Computed values

## monoclinic BaTiO<sub>3</sub> (barium metatitanate) (Pm), neutral Ba monovacancy (VBa), 30-atom supercell
DFT (PBE) results
mean outward shift of the defect site's first shell of neighbours: 0.044 Å
largest shift of a host atom: 0.100 Å

## Y4InAlN6 (P3m1), neutral N vacancy (site 4 of 6), 36-atom cell
DFT (PBEsol) results
mean outward shift of the defect site's first shell of neighbours: 0.128 Å
largest shift of a host atom: 0.199 Å

## monoclinic Al<sub>3</sub>PSb<sub>2</sub> (Cm), neutral antisite P on the Sb sublattice (PSb), 30-atom supercell
r2SCAN meta-GGA results
mean outward shift of the defect site's first shell of neighbours: -0.208 Å
largest shift of a host atom: 0.221 Å

## WMoSeTe3 (P3m1), neutral Mo-on-Se antisite, 24-atom cell
rev-vdW-DF2 results
mean outward shift of the defect site's first shell of neighbours: -0.126 Å
largest shift of a host atom: 0.130 Å

## orthorhombic Ti<sub>2</sub>CuAl (Cmmm), neutral Cu monovacancy (VCu), 32-atom supercell
DFT (PBEsol) results
mean outward shift of the defect site's first shell of neighbours: 0.015 Å
largest shift of a host atom: 0.146 Å

## orthorhombic ordered Ge<sub>1.5</sub>Si<sub>1.5</sub>N<sub>4</sub> (Imm2), neutral antisite Ge on the Si sublattice (GeSi) (6-fold site), 28-atom supercell
DFT (PBE) results
mean outward shift of the defect site's first shell of neighbours: 0.068 Å
largest shift of a host atom: 0.083 Å

## monoclinic KFeSe<sub>2</sub> (C2/c), neutral Fe monovacancy (VFe), 32-atom supercell
r2SCAN meta-GGA results
mean outward shift of the defect site's first shell of neighbours: -0.143 Å
largest shift of a host atom: 0.695 Å

## Ge3Bi2Te6 (Cm), neutral Te vacancy (site 2 of 6), 33-atom cell
rVV10 results
mean outward shift of the defect site's first shell of neighbours: 0.279 Å
largest shift of a host atom: 0.282 Å

## orthorhombic LiMgN (lithium magnesium nitride) (Pnma), neutral N monovacancy (VN), 24-atom supercell
DFT (PBEsol) results
mean outward shift of the defect site's first shell of neighbours: 0.089 Å
largest shift of a host atom: 0.170 Å

## nevskite (bismuth monoselenide), neutral Bi monovacancy (VBi) (site 2 of 3), 36-atom supercell
PBE+D3(BJ) results
mean outward shift of the defect site's first shell of neighbours: 0.072 Å
largest shift of a host atom: 0.261 Å

## ordered SnS<sub>0.5</sub>Se<sub>0.5</sub>Te (P3m1, #156), neutral Te monovacancy (VTe) (site 2 of 2), calculated in a cell of 24 atoms
PBE+D3(BJ) results
mean outward shift of the defect site's first shell of neighbours: -0.014 Å
largest shift of a host atom: 0.107 Å

## LaB6 (Pm-3m), neutral La vacancy, 28-atom cell
r2SCAN meta-GGA results
mean outward shift of the defect site's first shell of neighbours: -0.010 Å
largest shift of a host atom: 0.014 Å

## IrSn (P-3m1), neutral Ir vacancy, 36-atom cell
DFT (PBE) results
mean outward shift of the defect site's first shell of neighbours: -0.028 Å
largest shift of a host atom: 0.063 Å

## monoclinic ScGa<sub>2</sub>Al<sub>3</sub>N<sub>6</sub> (Cm), neutral Al monovacancy (VAl) (site 1 of 3), 36-atom supercell
DFT (PBEsol) results
mean outward shift of the defect site's first shell of neighbours: 0.211 Å
largest shift of a host atom: 0.232 Å

## cubic ordered Sc<sub>0.75</sub>Al<sub>0.25</sub>N (P-43m), neutral antisite Al on the Sc sublattice (AlSc), 32-atom supercell
r2SCAN meta-GGA results
mean outward shift of the defect site's first shell of neighbours: -0.152 Å
largest shift of a host atom: 0.152 Å

## TiSi3O8 (Cmmm), neutral O vacancy (site 1 of 3), 24-atom cell
DFT (PBEsol) results
mean outward shift of the defect site's first shell of neighbours: -0.061 Å
largest shift of a host atom: 0.284 Å

## hexagonal BaAgAs (P6<sub>3</sub>/mmc), neutral Ba monovacancy (VBa), 24-atom supercell
r2SCAN meta-GGA results
mean outward shift of the defect site's first shell of neighbours: -0.028 Å
largest shift of a host atom: 0.116 Å

## α-trisilicon tetranitride, neutral N monovacancy (VN) (site 2 of 4), 28-atom supercell
DFT (PBE) results
mean outward shift of the defect site's first shell of neighbours: -0.066 Å
largest shift of a host atom: 0.073 Å

## monoclinic Ta<sub>2</sub>W<sub>2</sub>CN (P2/m), neutral N monovacancy (VN), 24-atom supercell
DFT (PBEsol) results
mean outward shift of the defect site's first shell of neighbours: -0.019 Å
largest shift of a host atom: 0.045 Å

## spherocobaltite (cobaltous carbonate), neutral O monovacancy (VO), 40-atom supercell
DFT (PBE) results
mean outward shift of the defect site's first shell of neighbours: -0.207 Å
largest shift of a host atom: 0.531 Å

## MoRu2Co (P4/mmm), neutral Mo vacancy, 32-atom cell
DFT (PBE) results
mean outward shift of the defect site's first shell of neighbours: -0.020 Å
largest shift of a host atom: 0.042 Å

## InGa3N4 (P3m1), neutral Ga vacancy (site 2 of 3), 32-atom cell
DFT (PBEsol) results
mean outward shift of the defect site's first shell of neighbours: 0.164 Å
largest shift of a host atom: 0.230 Å

## MnFeCo3Ni3 (R-3m), neutral Co-on-Fe antisite, 32-atom cell
DFT (PBEsol) results
mean outward shift of the defect site's first shell of neighbours: -0.013 Å
largest shift of a host atom: 0.018 Å

## rhombohedral ordered Sn<sub>0.5</sub>Ge<sub>0.25</sub>Si<sub>0.25</sub> (R3m), neutral antisite Sn on the Si sublattice (SnSi), 28-atom supercell
DFT (PBE) results
mean outward shift of the defect site's first shell of neighbours: 0.169 Å
largest shift of a host atom: 0.173 Å